DFT results

Ga5AlP4As2 (Pmm2) by r2SCAN -> volume 21.1 Å³/atom
Ir<sub>2</sub>Ni (#164), +1% strain applied along the [11-20] axis by HSE06 -> computed band gap 0.00 eV
AuZn (#129) by HSEsol -> density of states within about 0.4 eV of the Fermi level 0.260 states/eV per atom
GaAl<sub>3</sub>P<sub>2</sub>Sb<sub>2</sub> (#115), -1% strain applied along the [001] axis by DSH -> computed band gap 1.55 eV
3R-tungsten disulfide, +3.6% strain applied along the [11-20] axis by CHGNet 0.3.0+D3(BJ) (machine-learned potential) -> energy relative to the unstrained cell 8.096 meV/atom, uniaxial stress, positive in tension 4.378 GPa
wolframite-type InVO4 (P2/c), +1.5% biaxial strain in the (100) plane by r2SCAN -> computed smallest direct gap 1.891 eV
In<sub>7</sub>P<sub>2</sub>As<sub>2</sub>Sb<sub>3</sub> (#119) by PBEsol (remark: without LO-TO splitting) -> highest zone-center phonon frequency 289 cm-1
base-centered orthorhombic (BCO) NiTi, -0.5% (001) biaxial strain by r2SCAN -> lowest optical phonon at the zone centre (negative if imaginary) 156.6 cm⁻¹
Zr<sub>2</sub>NiSb (#38) by HSE06 -> bulk modulus 135 GPa
ZnInNO (#26) by LDA (remark: without LO-TO splitting) -> highest zone-center phonon frequency 587 cm-1
InB<sub>2</sub>N<sub>3</sub> (#156) by r²SCAN+D3(BJ) -> computed band gap 0.15 eV
KNaC<sub>2</sub> (#59) by r2SCAN -> lattice constant a 4.322 Å, lattice constant b 5.361 Å, lattice constant c 6.886 Å, density 1.792 g/cm³, mean distance to the nearest neighbour 2.034 Å, mean distance from K to its 10 nearest neighbours 3.245 Å